When a vanadium substitutional on tantalum (site 2 of 3) in MoTa6 in I4/mmm, #139 (1 in 30) is calculated with r²SCAN, the lattice constant a is 3.261 Å, the lattice constant c is 23.05 Å, the mean distance from the doped site to its 8 nearest neighbours is 2.789 Å and the change in volume per atom is -0.689 %.
We ran r²SCAN on Sn substituting for Al (site 4 of 5) in InAl5P3As3 in P3m1 (20% Sn) and found that its lattice constant a is 3.748 Å, its lattice constant c is 18.63 Å, its mean distance from the doped site to its 8 nearest neighbours is 2.897 Å and its change in volume per atom is 5.939 %.